Task: estimate the DFT-PBE result for a nanosheet of TaMoSe3S.
Answer: density of states within about 0.2 eV of the Fermi energy 0.470 states/eV per atom

Q: What does PET-OMat-S (machine-learned potential) give for Al4SbAs3 in Pmm2?
A: The θ_D from elastic constants is 352.1 K.